Simulation summary

Compound, Symmetry, Case, Functional, Remark, Maximum zone-center phonon frequency (no LO-TO splitting) [cm^-1]
monoclinic Rb₃BAs₂, C2/c, at 4.5 gigapascals, PBEsol0, without LO-TO splitting, 1062